DFT results

According to HSE06, a vanadium atom occupying a B lattice site in cubic BN (charge +1, spin 1/2, about D2d symmetry, nucleus: B with 4 N at 1.56 to 1.57 Å, 3.62 Å from the atom with the most spin, mean of 4 alike) (remark: in a test radical the isotropic part was over 25% off the all-electron value) has a ¹¹B isotropic HFCC of 0.19 MHz and a dipolar hyperfine coupling T of ¹¹B (A∥ = a_iso + 2T) of 0.60 MHz.